Calculated properties

Crystal & Space group & Case & Functional & Remark & Result & measured \\
\hline
Al₇KSi₂F₃₀ & C2/c, No. 15 & - & r2SCAN & - & shear modulus 40 GPa; Young's modulus 91 GPa & - \\
(100) Ag₅Os₄Re₅Hf₁₂ surface & Cmmm, No. 65 & - & the study of adsorption in BEEF-vdW (on RPBE's structures) & - & spread of the adsorption energy of CO over BEEF-vdW's ensemble 0.20 eV & - \\
BiPb₂CsSe₂S₂ & R-3m, No. 166 & - & r2SCAN+rVV10 & - & net moment 0.0 μB/atom & - \\
WZrC₂ & P6₃/mmc, No. 194 & - & r2SCAN & - & energy of formation -0.6 eV/atom & - \\
Nb₄Te₃Br₅ & P1, No. 1 & - & r2SCAN+D4 & - & bulk modulus 28 GPa & - \\
Ti5TaAlSnO & Pmn21 & (001) surface & PBEsol & - & surface energy 1.9 J/m2 & - \\
(121) ordered Sn₀.₀₂₅Ge₀.₆₂₅Si₀.₃₅ surface & P-4, No. 81 & - & r2SCAN & may be polar & surface energy 1.3 J/m2 & - \\
(10-14) Mg₃PbCs₄I₁₂ surface & R-3m, No. 166 & - & r2SCAN & - & surface energy 0.1 J/m2 & - \\
Al₅Ag₃S₉ & P1, No. 1 & - & HSE06 & - & calculated band gap 3.0 eV & - \\
pyrochlore AlF₃ & - & - & HSE06 & - & calculated least direct gap 10.77 eV & AlF3 (R-3c): band gap 11.0 eV (approximate value) \\
Fe₃Sc₂Si₅ & P4/mnc, No. 128 & - & r2SCAN & - & shear modulus 113 GPa; Young's modulus 275 GPa & - \\
Pr₂Te₃O₁₂ & P-3m1, No. 164 & - & r2SCAN & - & energy of formation -1.9 eV/atom & - \\
BeGeN₂ & Pmc2₁, No. 26 & carriers: holes & HSE06 & - & hole mass in HSE06, in the lightest direction 0.52 mₑ; hole mass in HSE06, in the heaviest direction 1.85 mₑ; assured density-of-states mass of the holes in HSE06 1.19 mₑ; complexity factor of the holes in HSE06 1.3; assured complexity factor of the holes in HSE06 1.3; least vertical distance from the holes' band to the next, near its edge, in HSE06 0.07 eV & - \\
(112) Ga₅CoTm surface & P4/mmm, No. 123 & spin-unpolarized & r2SCAN & - & surface energy 1.3 J/m2 & - \\
(010) Ir₂Nb₃B₄ surface & Immm, No. 71 & - & RPBE & - & adsorption energy of O by RPBE 0.30 eV; adsorption energy of CO by RPBE -1.94 eV; adsorption energy of O less that of CO by RPBE 2.23 eV & - \\
ordered InSe₀.₅S₀.₅ & R3m, No. 160 & - & HSE06 & - & calculated band gap 1.4 eV & - \\
YMg4Cu & Cmmm & (110) surface & r2SCAN & - & surface energy 0.9 J/m2 & - \\
Cu₅CdSi₈O₂₄H₄ & P1, No. 1 & - & r2SCAN+U+rVV10 & - & volume 11 Å³/atom & - \\
ThSiSe & P2₁/m, No. 11 & - & r2SCAN & - & shear modulus 53 GPa; Young's modulus 133 GPa & - \\
Ta₄Hf₄Si₉P₃S₄ & P4mm, No. 99 & - & r2SCAN & - & energy of formation -0.9 eV/atom & - \\
TaNaN₂ & P2/c, No. 13 & - & r2SCAN & - & volume 12 Å³/atom & - \\
Mo₂KO₅ & Pnma, No. 62 & - & r2SCAN & - & volume 14 Å³/atom & - \\
ReLiO₄ & Cmcm, No. 63 & - & r2SCAN & - & energy of formation -2.0 eV/atom & ReLiO4 (phase not stated): formation enthalpy -253.4 kcal/mol (298 K) \\
NbTaC & Pnma, No. 62 & - & r2SCAN & - & energy of formation -0.7 eV/atom & - \\